According to r2SCAN+rVV10, a wurtzite Al0.67Sc0.33N(0001) film sandwiched between two Mo(110) electrodes under short-circuit boundary conditions (8 cation planes thick, ordered alloy with zigzag chains of the rarer cation, bcc Mo strained to fit the film, abrupt single-domain model, with 1 N added for each outermost cation at its top interface, polarized away from the top interface, planes counted from the interface that the polarization points away from) (remark: not checked against measurements; an electrode reconstructed) has a density of states at the Fermi level in cation plane 1 of 0.020 per eV per cation, a density of states at the Fermi level in cation plane 2 of 0.0027 per eV per cation, a density of states at the Fermi level in cation plane 3 of 0.00024 per eV per cation, a density of states at the Fermi level in cation plane 4 of 9.3e-05 per eV per cation, a density of states at the Fermi level in cation plane 5 of 0.00026 per eV per cation and a density of states at the Fermi level in cation plane 6 of 0.0014 per eV per cation.
At the r2SCAN+rVV10 level, a shorted metal-ferroelectric-metal structure of Pca2_1 Hf0.5Zr0.5O2(111) with Ru(0001) as top and bottom electrodes (6 cation planes thick, ordered alloy, hcp Ru strained to fit the film, abrupt single-domain model, polarization counted from cubic fluorite, polarized from bottom to top, with one added O atom in the top electrode, one per 45 Å², neutral cell, planes counted from the interface that the polarization points away from) (remark: not checked against measurements) shows a density of states at the Fermi level in cation plane 1 of 0.089 per eV per cation, a density of states at the Fermi level in cation plane 2 of 0.0052 per eV per cation, a density of states at the Fermi level in cation plane 3 of 0.00026 per eV per cation, a density of states at the Fermi level in cation plane 4 of 0.00029 per eV per cation, a density of states at the Fermi level in cation plane 5 of 0.0054 per eV per cation and a density of states at the Fermi level in cation plane 6 of 0.11 per eV per cation.
According to r2SCAN+rVV10, a wurtzite Al0.67Sc0.33N(0001) film sandwiched between two Al(111) electrodes under short-circuit boundary conditions (8 cation planes thick, ordered alloy with zigzag chains of the rarer cation, fcc Al strained to fit the film, abrupt single-domain model, with 1/3 H added for each outermost cation at its top interface, polarized away from the top interface, planes counted from the interface that the polarization points away from) (remark: not checked against measurements; an electrode reconstructed) has a density of states at the Fermi level in cation plane 1 of 0.034 per eV per cation, a density of states at the Fermi level in cation plane 2 of 0.0036 per eV per cation, a density of states at the Fermi level in cation plane 3 of 0.00057 per eV per cation, a density of states at the Fermi level in cation plane 4 of 9.7e-05 per eV per cation, a density of states at the Fermi level in cation plane 5 of 0.00024 per eV per cation and a density of states at the Fermi level in cation plane 6 of 0.00078 per eV per cation.
At the r2SCAN+rVV10 level, a shorted capacitor of tetragonal (P4mm) BaTiO3 (001) between Pt(001) electrodes (17 cation planes thick, ending in BaO, at -3% biaxial strain, fcc Pt strained to fit the film, single domain, planes counted from the interface that the polarization points away from) (remark: not checked against measurements; an interface reacted) shows a density of states at the Fermi level in cation plane 1 of 0.016 per eV per cation, a density of states at the Fermi level in cation plane 2 of 0.011 per eV per cation, a density of states at the Fermi level in cation plane 3 of 0.00017 per eV per cation, a density of states at the Fermi level in cation plane 4 of 0.00066 per eV per cation, a density of states at the Fermi level in cation plane 5 of 6.4e-06 per eV per cation and a density of states at the Fermi level in cation plane 6 of 3.7e-05 per eV per cation.
At the r2SCAN+rVV10 level, a polar Pca2_1 Hf0.5Zr0.5O2(001) slab between the Ta faces of two TaN(111) electrodes shorted together (6 cation planes thick, ordered alloy, rock-salt TaN strained to fit the film, abrupt single-domain model, polarization counted from cubic fluorite, planes counted from the interface that the polarization points away from) (remark: not checked against measurements; an electrode reconstructed) shows a density of states at the Fermi level in cation plane 1 of 0.23 per eV per cation, a density of states at the Fermi level in cation plane 2 of 0.011 per eV per cation, a density of states at the Fermi level in cation plane 3 of 0.0010 per eV per cation, a density of states at the Fermi level in cation plane 4 of 0.00078 per eV per cation, a density of states at the Fermi level in cation plane 5 of 0.0077 per eV per cation and a density of states at the Fermi level in cation plane 6 of 0.18 per eV per cation.
According to r2SCAN+rVV10, a shorted capacitor of polar (Pca21) Hf0.5Zr0.5O2 (001) between Rh(110) electrodes (8 cation planes thick, ordered alloy, fcc Rh strained to fit the film, abrupt single-domain model, polarization counted from cubic fluorite, polarized from bottom to top, with one O vacancy in the outermost layer at the bottom interface, one per 79 Å², neutral cell, planes counted from the interface that the polarization points away from) (remark: not checked against measurements) has a density of states at the Fermi level in cation plane 1 of 0.065 per eV per cation, a density of states at the Fermi level in cation plane 2 of 0.0046 per eV per cation, a density of states at the Fermi level in cation plane 3 of 0.00026 per eV per cation, a density of states at the Fermi level in cation plane 4 of 1.8e-05 per eV per cation, a density of states at the Fermi level in cation plane 5 of 3.1e-05 per eV per cation and a density of states at the Fermi level in cation plane 6 of 0.00040 per eV per cation.
At the r2SCAN+rVV10 level, a wurtzite Al0.67Sc0.33N(0001) film sandwiched between two Pt(111) electrodes under short-circuit boundary conditions (8 cation planes thick, ordered alloy with zigzag chains of the rarer cation, fcc Pt strained to fit the film, abrupt single-domain model, with 1/3 H added for each outermost cation at its top interface, polarized away from the top interface, planes counted from the interface that the polarization points away from) (remark: not checked against measurements) shows a density of states at the Fermi level in cation plane 1 of 0.017 per eV per cation, a density of states at the Fermi level in cation plane 2 of 0.0025 per eV per cation, a density of states at the Fermi level in cation plane 3 of 0.00027 per eV per cation, a density of states at the Fermi level in cation plane 4 of 8e-05 per eV per cation, a density of states at the Fermi level in cation plane 5 of 0.00030 per eV per cation and a density of states at the Fermi level in cation plane 6 of 0.00072 per eV per cation.
According to r2SCAN+rVV10, a short-circuited capacitor of tetragonal P4mm PbTiO3(001) with VN(001) electrodes (17 cation planes thick, ending in TiO2, rock-salt VN strained to fit the film, abrupt single-domain model, planes counted from the interface that the polarization points away from) (remark: not checked against measurements; the electrode is strained by up to 5.3%) has a density of states at the Fermi level in cation plane 1 of 0.027 per eV per cation, a density of states at the Fermi level in cation plane 2 of 0.00083 per eV per cation, a density of states at the Fermi level in cation plane 3 of 0.00076 per eV per cation, a density of states at the Fermi level in cation plane 4 of 7.5e-05 per eV per cation, a density of states at the Fermi level in cation plane 5 of 0.0035 per eV per cation and a density of states at the Fermi level in cation plane 6 of 0.00026 per eV per cation.
At the r2SCAN+rVV10 level, a shorted capacitor of wurtzite AlN (0001) between V-ended VN(111) electrodes (8 cation planes thick, rock-salt VN strained to fit the film, abrupt single-domain model, planes counted from the interface that the polarization points away from) (remark: not checked against measurements; the electrode is strained by up to 5.6%; an electrode reconstructed) shows a density of states at the Fermi level in cation plane 1 of 0.014 per eV per cation, a density of states at the Fermi level in cation plane 2 of 0.0010 per eV per cation, a density of states at the Fermi level in cation plane 3 of 0.00011 per eV per cation, a density of states at the Fermi level in cation plane 4 of 1.3e-05 per eV per cation, a density of states at the Fermi level in cation plane 5 of 4.6e-05 per eV per cation and a density of states at the Fermi level in cation plane 6 of 0.00034 per eV per cation.
At the r2SCAN+rVV10 level, a shorted metal-ferroelectric-metal structure of Pca2_1 Hf0.5Zr0.5O2(001) with Mo(110) as top and bottom electrodes (8 cation planes thick, ordered alloy, bcc Mo strained to fit the film, abrupt single-domain model, polarization counted from cubic fluorite, with 1 O removed for each outermost cation at its top interface, polarized toward the top interface, planes counted from the interface that the polarization points away from) (remark: not checked against measurements) shows a density of states at the Fermi level in cation plane 1 of 0.11 per eV per cation, a density of states at the Fermi level in cation plane 2 of 0.0079 per eV per cation, a density of states at the Fermi level in cation plane 3 of 0.00048 per eV per cation, a density of states at the Fermi level in cation plane 4 of 8.7e-05 per eV per cation, a density of states at the Fermi level in cation plane 5 of 0.00055 per eV per cation and a density of states at the Fermi level in cation plane 6 of 0.0079 per eV per cation.
At the r2SCAN+rVV10 level, a shorted capacitor of tetragonal (P4mm) KNbO3 (001) between RuO2-ended SrRuO3(001) electrodes (17 cation planes thick, ending in KO, cubic perovskite SrRuO3 strained to fit the film, abrupt single-domain model, planes counted from the interface that the polarization points away from) (remark: not checked against measurements) shows a density of states at the Fermi level in cation plane 1 of 0.019 per eV per cation, a density of states at the Fermi level in cation plane 2 of 0.038 per eV per cation, a density of states at the Fermi level in cation plane 3 of 0.0014 per eV per cation, a density of states at the Fermi level in cation plane 4 of 0.0022 per eV per cation, a density of states at the Fermi level in cation plane 5 of 4.3e-05 per eV per cation and a density of states at the Fermi level in cation plane 6 of 0.00016 per eV per cation.
At the r2SCAN+rVV10 level, a shorted capacitor of wurtzite Al0.67Sc0.33N (0001) on Pt(111) and under Al(111) (8 cation planes thick, ordered alloy with zigzag chains of the rarer cation, fcc Pt and fcc Al strained to fit the film, abrupt single-domain model, polarized away from the top interface, planes counted from the interface that the polarization points away from) (remark: not checked against measurements; an electrode reconstructed) shows a density of states at the Fermi level in cation plane 1 of 0.023 per eV per cation, a density of states at the Fermi level in cation plane 2 of 0.0026 per eV per cation, a density of states at the Fermi level in cation plane 3 of 0.00040 per eV per cation, a density of states at the Fermi level in cation plane 4 of 7.4e-05 per eV per cation, a density of states at the Fermi level in cation plane 5 of 0.00025 per eV per cation and a density of states at the Fermi level in cation plane 6 of 0.00067 per eV per cation.
According to r2SCAN+rVV10, a zero-bias junction of w-ZnO(0001) with O-terminated RuO2(101) on both sides (8 cation planes thick, rutile RuO2 strained to fit the film, abrupt single-domain model, planes counted from the interface that the polarization points away from) (remark: not checked against measurements) has a density of states at the Fermi level in cation plane 1 of 0.078 per eV per cation, a density of states at the Fermi level in cation plane 2 of 0.011 per eV per cation, a density of states at the Fermi level in cation plane 3 of 0.0011 per eV per cation, a density of states at the Fermi level in cation plane 4 of 0.00022 per eV per cation, a density of states at the Fermi level in cation plane 5 of 8.9e-05 per eV per cation and a density of states at the Fermi level in cation plane 6 of 0.00025 per eV per cation.
According to r2SCAN+rVV10, a shorted capacitor of tetragonal (P4mm) BaTiO3 (001) between Ir-ended IrAl(001) electrodes (16 cation planes thick, ending in TiO2 below and BaO above, CsCl-type IrAl strained to fit the film, abrupt single-domain model, polarized away from the top interface, planes counted from the interface that the polarization points away from) (remark: not checked against measurements; the electrode is strained by up to 6.2%) has a density of states at the Fermi level in cation plane 1 of 0.088 per eV per cation, a density of states at the Fermi level in cation plane 2 of 0.33 per eV per cation, a density of states at the Fermi level in cation plane 3 of 0.0040 per eV per cation, a density of states at the Fermi level in cation plane 4 of 0.24 per eV per cation, a density of states at the Fermi level in cation plane 5 of 0.0026 per eV per cation and a density of states at the Fermi level in cation plane 6 of 0.16 per eV per cation.
According to r2SCAN+rVV10, a polar Pca2_1 ZrO2(001) slab between the O faces of two RuO2(100) electrodes shorted together (8 cation planes thick, rutile RuO2 strained to fit the film, abrupt single-domain model, polarization counted from cubic fluorite, polarity named as it started, planes counted from the interface that the polarization points away from) (remark: not checked against measurements; the film's middle turned into the tetragonal phase; an electrode reconstructed) has a density of states at the Fermi level in cation plane 1 of 0.036 per eV per cation, a density of states at the Fermi level in cation plane 2 of 0.0019 per eV per cation, a density of states at the Fermi level in cation plane 3 of 0.00017 per eV per cation, a density of states at the Fermi level in cation plane 4 of 1.9e-05 per eV per cation, a density of states at the Fermi level in cation plane 5 of 2.2e-05 per eV per cation and a density of states at the Fermi level in cation plane 6 of 0.00021 per eV per cation.
According to r2SCAN+rVV10, a shorted capacitor of tetragonal (P4mm) PbTiO3 (001) between RuO2-ended SrRuO3(001) electrodes (17 cation planes thick, ending in PbO, cubic perovskite SrRuO3 strained to fit the film, abrupt single-domain model, with Ba in place of all the outermost cations at its top interface, polarized toward the top interface, planes counted from the interface that the polarization points away from) (remark: not checked against measurements) has a density of states at the Fermi level in cation plane 1 of 0.034 per eV per cation, a density of states at the Fermi level in cation plane 2 of 0.012 per eV per cation, a density of states at the Fermi level in cation plane 3 of 0.0016 per eV per cation, a density of states at the Fermi level in cation plane 4 of 0.00047 per eV per cation, a density of states at the Fermi level in cation plane 5 of 3.9e-05 per eV per cation and a density of states at the Fermi level in cation plane 6 of 2e-05 per eV per cation.